hybrid DFT (HSE06) predicts that a neutral Y-on-Sb antisite in K2YSbS4 (P2/m) (32-atom cell, from the pure elements) (remark: doubtful: it includes the strain energy of another functional's geometry) has a defect formation enthalpy ΔHf of -5.61 eV. AM05 gives Ni substituting for Cu in Mg2IrCuO6 (R3) (1 in 4) a density of states within about 0.4 eV of the Fermi energy of 0.582 states/eV per atom, a spin polarisation in the vicinity of the Fermi level of -0.51 %, a net μ_spin per cell of 0.447 Bohr magnetons and a largest local magnetic moment (spin contribution) of 0.153 Bohr magnetons. DFT (r2SCAN) gives a (0001)-oriented AgPd2Sc4 surface (R-3m, rhombohedral) (22.2 Å film) a vacuum work function of 2.73 eV. MS1 predicts that a (100)-oriented Br2Cl4Fr2Po surface (I4/mmm, tetragonal) (7.7 Å film) has a calculated energy band gap of 3.51 eV. DFT-PBEsol gives Mg2PbSnTe4 (P2/m, monoclinic) an average distance from Mg to its 6 nearest neighbors of 2.984 Å. rVV10 gives In substituting for Ti in TiSe2 (C2/m) (1 in 12) a density of states within about 0.4 eV of the Fermi energy of 0.294 states/eV per atom. DFT (r2SCAN) gives As4Ga7N3 (R3, rhombohedral) a cell parameter a of 9.601 Å and a cell length c of 8.937 Å. hybrid DFT (HSE06) predicts that a (11-20)-oriented CHfSZr surface (R3m, rhombohedral) (10.1 Å film) has a vacuum work function of 3.44 eV. hybrid DFT (HSE06) predicts that Sb_Pd in H4PdRb2 (P4_2/mnm, tetragonal) (1 in 8) has a cell parameter a of 5.918 Å, a cell length c of 8.721 Å, a mean dopant-site bond length (CN = 4) of 1.923 Å and a change in average atomic volume of 1.472 %. DFT-PBEsol predicts that V_As⁰ (site 3 of 3) in Al5As5GaP (R3, rhombohedral) (24-atom cell) (remark: doubtful) has a net μ_spin per cell of 0.404 Bohr magnetons and a largest local magnetic moment (spin contribution) of 0.031 Bohr magnetons. BEEF-vdW gives Pb_Ga in GaGeMn (P4/nmm, tetragonal) (1 in 8) a density of states within about 0.4 eV of the Fermi energy of 0.599 states/eV per atom, a spin polarisation in the vicinity of the Fermi level of 5.28 % and a largest local magnetic moment (spin contribution) of 2.705 Bohr magnetons. N12 gives AgCaInMgSe4 (I-4, tetragonal) a mean atomic volume of 28.7 Å3/atom.